DFT results

## SnS2(0001) deposited on InSe(0001) [P6_3/mmc], lattice match 2
r²SCAN+rVV10 results
work of separation W_sep: 0.215 J/m²
shortest distance across the interface: 3.48 Å
interface dipole barrier: -0.0224 eV